Computed values

[RPBE//r2SCAN+rVV10] β-Si₃N₄(0001) passivated by 6.0 NH₂ and 6.0 NH per nm², etch step (*N)HfF3 + HCl(g) → *NH + HfClF3(g) (HCl breaking the last Hf-N back bond; once the site has reacted with 2 HF; Hf in place of the reacting Si atom; the site also has a dative bond to *NH2), A = 1.50 nm² per surface cell (remark: not checked against measurements): reaction energy ΔE = E(separated products) − E(separated reactants) = -0.35 eV, reaction energy before product desorption, relative to the separated reactants = -0.87 eV, E_des of the gaseous product = 0.52 eV
[r2SCAN+rVV10//rev-vdW-DF2] reaction Ru(Me-amd)* + H* → Ru* + HMe-amd* on Al/Ru-terminated RuAl(110), HMe-amd: N,N'-dimethylacetamidine, Me-amd: N,N'-dimethylacetamidinate (remark: this method puts whole depositions too far uphill; the slab's lower magnetic state isn't used): energy of reaction with all species adsorbed separately = 0.59 eV
[RPBE//rev-vdW-DF2] the reaction CO* → C* + O* on Rh(211) precovered with 9.4 CO per nm², 1.07 nm² cell (remark: not checked against measurements): energy of reaction with all species adsorbed separately = 1.27 eV
[RPBE//rev-vdW-DF2] the reaction CH3N(CH3)CH2C(CH3)O* → CH3N(CH3)CH2C(CH2)O* + H* on Ni/Si-terminated NiSi(010) (axes b < a < c) (remark: not checked against measurements): energy of reaction with all species adsorbed separately = 0.65 eV
[r2SCAN+rVV10] a-SiO₂ surface with an areal OH density of 4.1 × 10¹⁴ cm⁻², reaction O-H* + O-P(NMe2)2* → (O)2P(NMe2)* + HNMe2 (later ligand exchange; following O-H* + P(NMe2)3 → O-P(NMe2)2* + HNMe2; the grafted P is bonded to one O of the surface), lateral cell size 1.45 nm² (remark: not checked against measurements; one patch of a glass that a learned potential made): ΔE_rxn (to separated products) = 0.47 eV, energy change to the adsorbed products, before desorption = -0.40 eV, gaseous product desorption energy = 0.88 eV
[HSE06-D3(BJ)//r2SCAN+rVV10] OH-terminated anatase TiO₂(001) with 4.7 terminal OH groups per nm², reaction O-H* + O-Ti(NEt2)3* → (O)2Ti(NEt2)2* + HNEt2 (later ligand exchange; following O-H* + Ti(NEt2)4 → O-Ti(NEt2)3* + HNEt2; the grafted Ti is bonded to one O of the surface), lateral cell area of 1.28 nm² (remark: not checked against measurements; may be largely strain): energy of reaction to the separated products = -0.02 eV, energy of reaction to the adsorbed products (desorption not included) = -0.16 eV, product desorption energy = 0.14 eV
[RPBE//rev-vdW-DF2] elementary step Al(C₂H₅)₃Cl* → Al(C₂H₅)₂Cl* + C₂H₅* over Al/Cu-terminated CuAl₂(101) (θ phase) (remark: this method puts whole depositions too far uphill): energy of reaction with all species adsorbed separately = -0.71 eV
[optB88-vdW//rev-vdW-DF2] HCOOH(ads) → COOH(ads) + H(ads) on Ir(111) with 1.9 nm⁻² of preadsorbed hexafluoroacetylacetonate, 1.61 nm² cell, hfac: hexafluoroacetylacetonate (remark: not checked against measurements): energy of reaction with all species adsorbed separately = -0.41 eV
[RPBE//rev-vdW-DF2] N₂O* → N₂* + O* on Ru(0001) precovered with 2.9 CH₂CHCH₂/nm², lateral cell area: 1.02 nm² (remark: not checked against measurements): energy of reaction with all species adsorbed separately = -2.91 eV
[rev-vdW-DF2//r2SCAN+rVV10] OH-terminated α-Al₂O₃(0001) (hydroxylated, 15.3 bridging groups per nm²), etch step *Al + *OH + HF(g) + HF(g) → *Al-F + HF(g) + H2O(g) (HF turning OH into H2O, with a second HF as the proton's relay), A = 1.37 nm² per surface cell (remark: not checked against measurements): E_rxn at the best site found, isolated reactants to isolated products = -0.70 eV
[rev-vdW-DF2] decomposition of SiHCl₃* to SiHCl₂* + Cl* over silicon-terminated tetragonal MoSi₂(112) with preadsorbed iodine (5.6 atoms/nm²), lateral cell area: 1.24 nm² (remark: not checked against measurements; the surface itself rearranges; the layer rearranges into a higher form than its reference, and a lower one may exist; the search may have missed a lower arrangement of the layer): energy of reaction with all species adsorbed separately = 0.51 eV
[PBE0-D3(BJ) on r2SCAN+rVV10 geometries] amorphous Y2O3, reaction Y-O + NH3 → Y-NH2 + H-O of one molecule with one Y-O bond, at one 2.16 Å bond picked as typical, with the attacked Y bonded to 6 O, and the leaving O to 4 Y at angles of 87°, 100° and 105° to the bond (remark: the same calculation in r2SCAN+rVV10 missed its lab check on reaction energies; a learned potential made the glass; other bonds change too; the search is unsure in glasses with a metal; the attacked bond doesn't fully break; includes a lasting rearrangement of the glass; includes a settling of the glass itself): energy of the product minus that of the free molecule plus the empty glass = 0.80 eV
[RPBE//rev-vdW-DF2] the reaction Mo(CH2CHCH2)Cp(CO)2* → Mo(CH2CHCH2)(CO)2* + (Cp)* on Mo(111) (remark: this method puts whole depositions too far uphill): energy of reaction with all species adsorbed separately = -1.16 eV
[RPBE//rev-vdW-DF2] the reaction Ta((CH3)3CN)(N(CH3)2)2(NH)* → Ta((CH3)3CN)(N(CH3)2)(NH)* + N(CH3)2* on N-terminated ε-TaN(10-11) (remark: this method puts whole depositions too far uphill): energy of reaction with all species adsorbed separately = -1.44 eV
[optB88-vdW//rev-vdW-DF2] AlBr₂Cl* → AlBrCl* + Br* on D0₂₃-ZrAl₃(110), Al-terminated (remark: this method puts whole depositions too far uphill): energy of reaction with all species adsorbed separately = -0.07 eV
[rev-vdW-DF2 on r2SCAN+rVV10 geometries] amorphous phase of Zn₂SiO₄, reaction Zn-O + HCl → Zn-Cl + H-O of one molecule with one Zn-O bond, reaction at one typical 1.87 Å bond, where the attacked Zn has 4 O ligands and the departing O binds 1 Si and 2 Zn at 111° and 127° to that bond (remark: the same calculation in r2SCAN+rVV10 missed its lab check on reaction energies; a learned potential made the glass; other bonds change too; the search is unsure in glasses with a metal; the molecule falls apart with no barrier; the attacked bond doesn't fully break; includes a lasting rearrangement of the glass): energy of the product minus that of the free molecule plus the empty glass = 0.24 eV